compound	system	theory	remark	result
clean Ru(0001) surface	C atom (bonded to 2 H, and to 3 Ru of the surface) of intact adsorbed CH2, at a coverage of 0.99/nm²	r²SCAN ΔSCF on r²SCAN+rVV10 geometries	not checked against measurements	C 1s chemical shift from carbon bonded to 4 H in the free CH<sub>4</sub> molecule, vacuum-referenced by adding the adsorbate-free surface's work function -2.30 eV; initial-state C 1s binding energy shift (vs. C bound to 4 H in gaseous CH<sub>4</sub>, work function of the adsorbate-free surface added) 2.52 eV; core-hole screening part of ΔE<sub>B</sub>(C 1s) relative to C coordinated by 4 H in CH<sub>4</sub>(g), with the adsorbate-free work function Φ added -4.82 eV
clean Ir(111) surface	C atom (bonded to 3 H and N; one of 6 alike) of intact adsorbed ZrCp(NMe2)3, at a coverage of 0.98/nm²	RPBE ΔSCF on r²SCAN+rVV10 geometries	not checked against measurements; at best metastable, as a reacted form is lower	C 1s binding energy shift relative to C bonded to 3 H and N in gas-phase CpZr(NMe2)3, with the work function of the adsorbate-free surface added -0.21 eV